Simulation summary

DFT (r2SCAN) predicts that Hf1 Zr1 (space group P-6m2) has an abs(CQ) for Zr of 15.2 MHz and a highest Zr NQR frequency of 4.57 MHz.

hybrid DFT (HSE06) gives AgTiMoO6 (space group P1) a magnitude of the largest Ag magnetic moment within atomic spheres of 0.52 Bohr magnetons.